* Rb2S5(001) [P212121]/Sr3SiO5(101) [P4/ncc] junction: r²SCAN+rVV10 with HSE06 band edges barrier height for holes going from Rb2S5 to Sr3SiO5 0.857 eV, barrier height for electrons going from Sr3SiO5 to Rb2S5 -2.00 eV
* CuAlO2(10-10) [P63/mmc]/Ba2CaWO6(001) [I4/m] junction: r²SCAN+rVV10 with HSE06 band edges barrier height for holes going from CuAlO2 to Ba2CaWO6 2.12 eV, barrier height for electrons going from Ba2CaWO6 to CuAlO2 1.38 eV
* RbLaSe2(10-14) [R-3m]/BaSnO3(100) [Pm-3m] junction: r²SCAN+rVV10 with HSE06 band edges barrier height for holes going from RbLaSe2 to BaSnO3 1.68 eV, barrier height for electrons going from BaSnO3 to RbLaSe2 1.96 eV
* BaZnF4(010) [Cmc21]/CuGaSe2(101) [I-42d] junction: r²SCAN+rVV10 with HSE06 band edges barrier height for holes going from BaZnF4 to CuGaSe2 -4.02 eV, barrier height for electrons going from CuGaSe2 to BaZnF4 1.78 eV
* CuScO2(10-10) [P63/mmc]/AlInN2(010) [Pmc21] [wurtzite (10-10)] junction: r²SCAN+rVV10 with HSE06 band edges barrier height for holes going from CuScO2 to AlInN2 0.337 eV, barrier height for electrons going from AlInN2 to CuScO2 1.47 eV
* BP(110) [F-43m]/Se(10-10) [P3121] junction: r²SCAN+rVV10 with HSE06 band edges barrier height for holes going from BP to Se -0.544 eV, barrier height for electrons going from Se to BP -0.169 eV
* I41/amd HfSiO4(101) on F-43m BeTe(110): r²SCAN+rVV10 with HSE06 band edges barrier height for holes going from HfSiO4 to BeTe -2.74 eV, barrier height for electrons going from BeTe to HfSiO4 2.17 eV
* I-4 ZnGa2Se4(100) on Fm-3m LaN(100): r²SCAN+rVV10 with HSE06 band edges barrier height for holes going from ZnGa2Se4 to LaN -1.00 eV, barrier height for electrons going from LaN to ZnGa2Se4 0.786 eV
* PtP2(100) [Pa-3]/LiF(100) [Fm-3m] junction: r²SCAN+rVV10 with HSE06 band edges barrier height for holes going from PtP2 to LiF 3.55 eV, barrier height for electrons going from LiF to PtP2 -6.54 eV
* Ge(100) [Fd-3m]/BN(0001) [P63/mmc] junction, coincidence cell 2: r²SCAN+rVV10 with HSE06 band edges barrier height for holes going from Ge to BN 2.37 eV, barrier height for electrons going from BN to Ge -2.47 eV
* AlN(11-20) [P63mc]/Na2PtO2(001) [Immm] junction, coincidence cell 3: r²SCAN+rVV10 with HSE06 band edges barrier height for holes going from AlN to Na2PtO2 -0.651 eV, barrier height for electrons going from Na2PtO2 to AlN 1.80 eV
* Fm-3m GeTe(100) on P63/mmc Na3As(0001), fit 2: r²SCAN+rVV10 with HSE06 band edges barrier height for holes going from GeTe to Na3As 0.626 eV, barrier height for electrons going from Na3As to GeTe 0.191 eV
* BaO(100) [Fm-3m]/InGa3N4(010) [Cm] [wurtzite (11-20)] junction: r²SCAN+rVV10 with HSE06 band edges barrier height for holes going from BaO to InGa3N4 -1.71 eV, barrier height for electrons going from InGa3N4 to BaO -0.672 eV
* Ho2O3(110) [Ia-3]/Bi4Ge3O12(110) [I-43d] junction: r²SCAN+rVV10 with HSE06 band edges (remark: 4f levels left out) barrier height for holes going from Ho2O3 to Bi4Ge3O12 0.246 eV, barrier height for electrons going from Bi4Ge3O12 to Ho2O3 1.20 eV
* I-42d CuBS2(101) on P21/c TaON(100): r²SCAN+rVV10 with HSE06 band edges barrier height for holes going from CuBS2 to TaON 2.05 eV, barrier height for electrons going from TaON to CuBS2 1.71 eV
* P-3m1 SrZn2As2(10-11) on Cmcm SnSe(010): r²SCAN+rVV10 with HSE06 band edges barrier height for holes going from SrZn2As2 to SnSe 0.227 eV, barrier height for electrons going from SnSe to SrZn2As2 0.825 eV
* P3121 BaZnO2(01-12) on F-43m ZnSe(110): r²SCAN+rVV10 with HSE06 band edges barrier height for holes going from BaZnO2 to ZnSe -0.830 eV, barrier height for electrons going from ZnSe to BaZnO2 0.809 eV
* CdS(110) [F-43m]/Mg3P2(110) [Ia-3] junction: r²SCAN+rVV10 with HSE06 band edges barrier height for holes going from CdS to Mg3P2 -0.649 eV, barrier height for electrons going from Mg3P2 to CdS -0.770 eV
* YScO3(110) [Pnma]/MgB9N(0001) [R-3m] junction: r²SCAN+rVV10 with HSE06 band edges barrier height for holes going from YScO3 to MgB9N -2.20 eV, barrier height for electrons going from MgB9N to YScO3 1.75 eV
* Pm-3m SrTiO3(100) on Fm-3m RbF(100), fit 2: r²SCAN+rVV10 with HSE06 band edges barrier height for holes going from SrTiO3 to RbF 2.35 eV, barrier height for electrons going from RbF to SrTiO3 -2.06 eV
* Fm-3m BaSe(100) on P21/c TaON(11-1): r²SCAN+rVV10 with HSE06 band edges barrier height for holes going from BaSe to TaON 1.38 eV, barrier height for electrons going from TaON to BaSe 0.970 eV
* IrP3(110) [Im-3]/Si(100) [Fd-3m] junction, coincidence cell 3: r²SCAN+rVV10 with HSE06 band edges barrier height for holes going from IrP3 to Si 0.706 eV, barrier height for electrons going from Si to IrP3 0.285 eV
* BN(0001) [P63/mmc]/RbLuS2(0001) [R-3m] junction: r²SCAN+rVV10 with HSE06 band edges barrier height for holes going from BN to RbLuS2 -5.02 eV, barrier height for electrons going from RbLuS2 to BN -2.74 eV
* LiCoO2(10-14) [R-3m]/GaAs(100) [F-43m] junction: r²SCAN+rVV10 with HSE06 band edges barrier height for holes going from LiCoO2 to GaAs -2.24 eV, barrier height for electrons going from GaAs to LiCoO2 0.711 eV
* LiTa3O8(110) [C2/c]/CuGaS2(110) [I-42d] junction: r²SCAN+rVV10 with HSE06 band edges barrier height for holes going from LiTa3O8 to CuGaS2 -3.43 eV, barrier height for electrons going from CuGaS2 to LiTa3O8 -0.704 eV
* BaMg2Bi2(10-11) [P-3m1]/CaO(100) [Fm-3m] junction: r²SCAN+rVV10 with HSE06 band edges barrier height for holes going from BaMg2Bi2 to CaO 3.16 eV, barrier height for electrons going from CaO to BaMg2Bi2 -1.59 eV
* HfGeO4(001) [I41/a]/BaS(100) [Fm-3m] junction: r²SCAN+rVV10 with HSE06 band edges barrier height for holes going from HfGeO4 to BaS -2.73 eV, barrier height for electrons going from BaS to HfGeO4 0.452 eV
* Tm2O3(110) [Ia-3]/CaGeN2(100) [I-42d] junction: r²SCAN+rVV10 with HSE06 band edges (remark: 4f levels left out) barrier height for holes going from Tm2O3 to CaGeN2 -1.48 eV, barrier height for electrons going from CaGeN2 to Tm2O3 0.158 eV
* P-3m1 PtS2(0001) on P3121 Te(10-10): r²SCAN+rVV10 with HSE06 band edges barrier height for holes going from PtS2 to Te -0.932 eV, barrier height for electrons going from Te to PtS2 -0.144 eV
* AgCd2GaS4(110) [Pmn21]/ZnO(10-10) [P63mc] junction: r²SCAN+rVV10 with HSE06 band edges barrier height for holes going from AgCd2GaS4 to ZnO 0.868 eV, barrier height for electrons going from ZnO to AgCd2GaS4 0.572 eV
* SiC(110) [F-43m]/CaO2(001) [I4/mmm] junction: r²SCAN+rVV10 with HSE06 band edges barrier height for holes going from SiC to CaO2 0.644 eV, barrier height for electrons going from CaO2 to SiC -2.24 eV
* Fm-3m CaF2(111) on I41/amd ZrSiO4(100): r²SCAN+rVV10 with HSE06 band edges barrier height for holes going from CaF2 to ZrSiO4 -1.35 eV, barrier height for electrons going from ZrSiO4 to CaF2 1.65 eV